First-principles data

compound	symmetry	system	method	remark	result
tetragonal IrSrSi	P4/nmm, No. 129	neutral point defect Hᵢ, 24-atom cell	DFT (r2SCAN)	-	D(E) averaged from about 0.4 eV below to about 0.4 eV above EF 0.408 states/eV per atom
trigonal Cd₂NaKSb₂	P3̄m1, No. 164	point defect Sr_K, 1 in 4	optB88-vdW	doubtful: it includes the strain energy of another functional's geometry	substitutional energy -0.64 eV